## gaseous IrO2F2, name: difluorodioxoiridium
B2GP-PLYP-D3(BJ)//ωB97X-D3(BJ) results
remark: not checked against measurements; the double hybrid and the other functionals disagree
negative-ion vertical detachment energy: 6.53 eV